{"compound": "rhodium silicide", "space_group": "P213, No. 198", "system": "Si randomly substituted for Rh, 6.2 per 100 lattice sites, or 12% of the Rh sites", "method": "PBEsol", "remark": "the lattice partly rebuilt itself on relaxing; a cell changed shape, which a film might not allow; not fully relaxed", "minimum interatomic distance r_min for Rh-Rh pairs [angstrom]": 2.72, "smallest separation between any rhodium atom and its nearest silicon neighbour [angstrom]": 2.27, "minimum interatomic distance r_min for Si-Si pairs [angstrom]": 2.28}